Computed values

We ran DFT (PBEsol) on ordered ZnSe0.2Te0.8 (I-4m2, No. 119) and found that its hole effective mass m_h* harmonically averaged over directions is 0.193 m_0, its isotropic shear modulus μ (Hill approximation) is 24.80 GPa, its isotropic Young's modulus in the Voigt–Reuss–Hill (VRH) scheme is 64.32 GPa, its elastic tensor component C11 is 92.18 GPa and its elastic tensor component C12 is 24.86 GPa. We ran r2SCAN+rVV10 on a sheet of PbGe2Br6 (C2/m) (1 layer) and found that its hole effective mass m_h* harmonically averaged over directions is 1.362 m_0.